Q: What does r2SCAN+rVV10 give for monoclinic C4H8ErNO8 (P21) (remark: 4f levels left out)?
A: The computed least direct gap is 4.91 eV.

Task: estimate the r2SCAN+rVV10 result for monoclinic KInAs (C2/m).
Answer: distance to the next valence band 0.55 eV

Task: estimate the hybrid DFT (HSE06) result for rhombohedral CsRb2Au3Sb2 (R-3m).
Answer: computed band gap 1.51 eV

Q: What does DFT (r2SCAN) give for tetragonal MoPt2Zn (P4/mmm)?
A: The formation energy is -0.47 eV per atom.

Task: estimate the DFT (r2SCAN) result for TlCuAsO4 (C2/c).
Answer: bulk modulus 25 GPa

Q: What does DFT (r2SCAN) give for CuMo3S4 (P-1)?
A: The field gradient Vzz (Cu) is 1.80 ×10²¹ V/m², the field gradient's asymmetry (Cu) is 0.92, the quadrupole coupling size (Cu) is 9.57 MHz and the highest NQR line (Cu) is 5.41 MHz.

Q: What does DFT (r2SCAN) give for hexagonal SnNbSe2 (P-6m2)?
A: The absorption of a small sphere in water (400 to 700 nm) is 16 μm²/μm³ and the absorption of a small sphere in water (700 to 1350 nm) is 6.4 μm²/μm³.

Task: estimate the r2SCAN+U+rVV10 result for K2NiBr2Cl4 (I4/mmm).
Answer: formation energy -1.21 eV per atom

Q: What does DFT (r2SCAN) give for YFe2AlC (Cmcm)?
A: The field gradient Vzz (Y) is 4.53 ×10²¹ V/m², the field gradient's asymmetry (Y) is 0.00, the field gradient Vzz (Fe) is 3.52 ×10²¹ V/m², the field gradient's asymmetry (Fe) is 0.78, the field gradient Vzz (Al) is -2.29 ×10²¹ V/m² and the field gradient's asymmetry (Al) is 0.83.

Q: What does DFT (r2SCAN) give for cubic CuNi4InSe8 (F-43m)?
A: The nearest neighbours (Cu–Se) is 2.44 Å, the nearest neighbours (Ni–Se) is 2.46 Å and the nearest neighbours (In–Se) is 2.55 Å.

Q: What does DFT (r2SCAN) give for tetragonal La5Co2Ga (I4/mcm)?
A: The electrons per atom (filled shells, La 5d) is 2.3, the band centre from the Fermi level (filled shells, La 5d) is -1.51 eV, the electrons per atom (filled shells, La 4f) is 0.2, the band centre from the Fermi level (filled shells, La 4f) is -1.00 eV, the electrons per atom (filled shells, Co 3d) is 7.9 and the band centre from the Fermi level (filled shells, Co 3d) is -1.67 eV.

Q: What does r2SCAN+rVV10 give for triclinic C9H21CuIN3 (P-1)?
A: The mean Bader basin volume (N) is 11.8 Å³, the mean Bader basin volume (H) is 6.7 Å³, the mean Bader basin volume (Cu) is 15.4 Å³, the mean Bader basin volume (C) is 8.3 Å³ and the mean Bader basin volume (I) is 47.1 Å³.